According to HISS, N_O with added H near the a-HfO2/a-InGaZn4O7 interface (6.7 Å into the amorphous InGaZn4O7 from interface 1) (remark: one site in one model; one charge is only metastable; the glass itself may hold the carrier; the passivant doesn't stay bonded at the defect; includes a wider rearrangement of the stack; an unsure charge correction; its depth differs with its charge; the same calculation in HSE06 missed its lab check) has a (+5/+4) charge transition level above the VBM of amorphous InGaZn4O7 of 3.90 eV. At the r²SCAN level, oxygen-vacancy–nitrogen complex near the interface of an amorphous Al2O3 film on amorphous InGaZn4O7 (0.2 Å into the amorphous InGaZn4O7 from interface 2) (remark: one site in one model; a metastable level in HSE06; the glass itself may hold the carrier; includes a wider rearrangement of the stack; the same calculation in HSE06 missed its lab check) shows a (+3/+2) charge transition level above the VBM of amorphous InGaZn4O7 of 1.11 eV.